Computed values

r²SCAN predicts that CuO8TbW2 in P-1 has an average QTAIM charge of Tb of 2.32 e, an average QTAIM charge of Cu of 0.86 e, an average QTAIM charge of W of 3.04 e and an average QTAIM charge of O of -1.16 e.
r2SCAN+rVV10 predicts that C11H13CuN5O4 in P-1 has an average QTAIM charge of Cu of 1.20 e, an average QTAIM charge of C of 0.78 e, an average QTAIM charge of O of -1.22 e, an average QTAIM charge of N of -1.32 e and an average QTAIM charge of H of 0.13 e.
r2SCAN+rVV10 gives C6H12MnN8O2 in C2/c an average QTAIM charge of Mn of 1.58 e, an average QTAIM charge of C of 0.37 e, an average QTAIM charge of O of -1.28 e, an average QTAIM charge of N of -0.53 e and an average QTAIM charge of H of 0.25 e.
r²SCAN gives Y3Mg2Ir2PdZn in Amm2 an average QTAIM charge of Y of 1.65 e, an average QTAIM charge of Mg of 1.43 e, an average QTAIM charge of Ir of -2.63 e, an average QTAIM charge of Pd of -2.38 e and an average QTAIM charge of Zn of -0.17 e.
r²SCAN predicts that O12Os3PaRb2 in C2 has an average QTAIM charge of Rb of 0.92 e, an average QTAIM charge of Pa of 2.97 e, an average QTAIM charge of Os of 2.56 e and an average QTAIM charge of O of -1.04 e.
r2SCAN+rVV10 predicts that C15H14N2O4 in C2/c has an average QTAIM charge of C of 0.42 e, an average QTAIM charge of H of 0.08 e, an average QTAIM charge of O of -1.19 e and an average QTAIM charge of N of -1.30 e.
r²SCAN predicts that Cu2SnY5 in I4/mcm has an average QTAIM charge of Y of 1.34 e, an average QTAIM charge of Cu of -1.98 e and an average QTAIM charge of Sn of -2.49 e.
r2SCAN+rVV10 gives Br6KTl2Y in R3 an average QTAIM charge of K of 0.84 e, an average QTAIM charge of Tl of 0.71 e, an average QTAIM charge of Y of 2.10 e and an average QTAIM charge of Br of -0.73 e.
r²SCAN predicts that Au2Ca3Si4 in C2/m has an average QTAIM charge of Ca of 1.44 e, an average QTAIM charge of Au of -1.53 e and an average QTAIM charge of Si of -0.31 e.
r²SCAN predicts that Ag2AuPd in P4/mmm has an average QTAIM charge of Pd of -0.10 e, an average QTAIM charge of Ag of 0.18 e and an average QTAIM charge of Au of -0.27 e.
r²SCAN predicts that O8Pd3Sr2 in R-3m has an average QTAIM charge of Sr of 1.63 e, an average QTAIM charge of Pd of 1.48 e and an average QTAIM charge of O of -0.96 e.
r2SCAN+rVV10 predicts that AuFr3Rb2Sb2 in R-3m has an average QTAIM charge of Fr of 0.67 e, an average QTAIM charge of Rb of 0.70 e, an average QTAIM charge of Au of -0.80 e and an average QTAIM charge of Sb of -1.31 e.